Calculated properties

* CsI (space group Fm-3m), +1.5% biaxial strain in the (001) plane: GGA-PBEsol lowest zone-center optical phonon frequency (negative if imaginary) 54.24 cm⁻¹
* B2NP (space group R3m), (0001) plane strained biaxially by +1%: LDA lowest zone-center optical phonon frequency (negative if imaginary) 292.5 cm⁻¹
* SiO2 (space group I4/mcm): PET-MAD-S 1.6+D3(BJ) (machine-learned potential) lowest zone-center optical phonon frequency (negative if imaginary) 218.1 cm⁻¹
* fluorite-type CoSi2 (space group Fm-3m), at 5 GPa: GFN1-xTB (tight binding) lowest zone-center optical phonon frequency (negative if imaginary) 335.4 cm⁻¹
* Ge6SSe2Te3 (space group C2): MACE-MPA-0 (machine-learned potential) lowest zone-center optical phonon frequency (negative if imaginary) -73.95 cm⁻¹
* Na2FeO4 (space group Cmcm), (001) plane strained biaxially by -0.8%: GGA-PBE lowest zone-center optical phonon frequency (negative if imaginary) -27.80 cm⁻¹
* Cu2AgAl (space group Fm-3m): EAM (force field) lowest zone-center optical phonon frequency (negative if imaginary) 143.4 cm⁻¹
* MoN (space group P63/mmc), (0001) plane strained biaxially by +2%: LDA lowest zone-center optical phonon frequency (negative if imaginary) 115.5 cm⁻¹
* Cu2GaAlO4 (space group P-3m1): MACE-MPA-0 (machine-learned potential) lowest zone-center optical phonon frequency (negative if imaginary) 62.43 cm⁻¹
* HgZnS2 (space group P63mc): WC lowest zone-center optical phonon frequency (negative if imaginary) 19.63 cm⁻¹
* B2 NiAl, uniaxial strain ε = +2% along [111]: EAM (force field) lowest zone-center optical phonon frequency (negative if imaginary) 299.4 cm⁻¹
* PbTiO3 (space group Pm-3m): LDA lowest zone-center optical phonon frequency (negative if imaginary) -131.7 cm⁻¹
* wurtzite SiGe (space group P63mc), (0001) plane strained biaxially by +1.2%: LDA lowest zone-center optical phonon frequency (negative if imaginary) 71.96 cm⁻¹
* Pb2AlTaO6 (space group Fm-3m), cell parameters taken from Ba2AlTaO6: GGA-PBEsol lowest zone-center optical phonon frequency (negative if imaginary) -50.82 cm⁻¹, ⟨ε∞⟩ 6.565, direction-averaged n(0) 2.562, birefringence (ne − no) 0.000
* MgZnF4 (space group P-421m): SevenNet-0+D3(BJ) (machine-learned potential) lowest zone-center optical phonon frequency (negative if imaginary) 71.10 cm⁻¹
* LaIrP (space group I41md), (110) plane strained biaxially by -0.75%: r²SCAN lowest zone-center optical phonon frequency (negative if imaginary) 80.97 cm⁻¹
* Y6InC2Pb (space group P4/mmm): PET-OMAD-S (machine-learned potential) lowest zone-center optical phonon frequency (negative if imaginary) 69.98 cm⁻¹
* GeTe, sheet, in-plane εxx = εyy = +2%: PET-MAD-S 1.6 (machine-learned potential) lowest zone-center optical phonon frequency (negative if imaginary) 60.60 cm⁻¹
* SrPbAsI (space group Pmm2): PBE+D3(BJ) lowest zone-center optical phonon frequency (negative if imaginary) -30.36 cm⁻¹
* K2PbAs2 (space group Ibam): GGA-PBE lowest zone-center optical phonon frequency (negative if imaginary) 26.17 cm⁻¹
* MoSe2, sheet, in-plane uniaxial ε = -2.4%, ⊥ shortest lattice translation: GGA-PBEsol lowest zone-center optical phonon frequency (negative if imaginary) 167.5 cm⁻¹
* Sn2SeTe (space group P4/mmm): GGA-PBEsol lowest zone-center optical phonon frequency (negative if imaginary) -50.17 cm⁻¹
* NbZn2 (space group Fd-3m): MACE-MPA-0 (machine-learned potential) lowest zone-center optical phonon frequency (negative if imaginary) 104.0 cm⁻¹
* Na3As (space group Fm-3m): optB88-vdW lowest zone-center optical phonon frequency (negative if imaginary) 95.34 cm⁻¹
* HfWCrC3 (space group P3m1): PET-OMat-S (machine-learned potential) lowest zone-center optical phonon frequency (negative if imaginary) 92.51 cm⁻¹
* InGaPSb (space group P3m1), (0001) plane strained biaxially by -1.2%: GGA-PBE lowest zone-center optical phonon frequency (negative if imaginary) 44.97 cm⁻¹
* Cr2Ga (space group I4/mmm): GGA-PBEsol lowest zone-center optical phonon frequency (negative if imaginary) 209.7 cm⁻¹
* Ga2TeSe (space group R3m), (0001) plane strained biaxially by -2.25%: PBEsol+D3 lowest zone-center optical phonon frequency (negative if imaginary) 49.93 cm⁻¹
* Ga2PAs (space group P3m1), (0001) plane strained biaxially by +0.8%: MACE-MPA-0+D3(BJ) (machine-learned potential) lowest zone-center optical phonon frequency (negative if imaginary) 79.20 cm⁻¹
* MgZnSe2 (space group P3m1), (0001) plane strained biaxially by +0.8%: GGA-PBEsol lowest zone-center optical phonon frequency (negative if imaginary) 51.01 cm⁻¹
* AlNbRu2 (space group P4/mmm): GGA-PBE lowest zone-center optical phonon frequency (negative if imaginary) 151.9 cm⁻¹
* SnZnS2 (space group R3m): rev-vdW-DF2 lowest zone-center optical phonon frequency (negative if imaginary) 39.67 cm⁻¹